According to r²SCAN, tetragonal intermetallic TaPt2Zn (P4/mmm, tetragonal) has an average partial charge on tantalum by Bader partitioning of 1.29 e, an average partial charge on platinum by Bader partitioning of -0.93 e and an average partial charge on zinc by Bader partitioning of 0.57 e.